{"formula": "Ti4V3", "sg": "#11", "xc": "r2SCAN meta-GGA", "Wulff shape elongation": 1.03, "equilibrium morphology flatness": 1.02, "surface area fraction of the dominant form on the equilibrium crystal shape [%]": 19.8, "area-weighted mean surface energy from the Wulff construction [J/m²]": 2.10, "formation energy at a particle size of 5 nm [eV atom⁻¹]": 0.264, "equilibrium crystal shape (ECS) sphericity Ψ": 0.96}
{"formula": "AsBi5Sr8", "sg": "#82", "xc": "r2SCAN+rVV10", "remark": "with most of the surface rearranged", "Wulff shape elongation": 1.03, "equilibrium morphology flatness": 1, "surface area fraction of the dominant form on the equilibrium crystal shape [%]": 23, "area-weighted mean surface energy from the Wulff construction [J/m²]": 0.63, "formation energy at a particle size of 5 nm [eV atom⁻¹]": -0.953, "equilibrium crystal shape (ECS) sphericity Ψ": 0.96}